Computed values

| Formula | Space group | Method | Work function φ [eV] |
|---|---|---|---|
| (01-12) HfNb4Mo surface | P-3m1, no. 164 | DFT (r2SCAN) | 4.47 |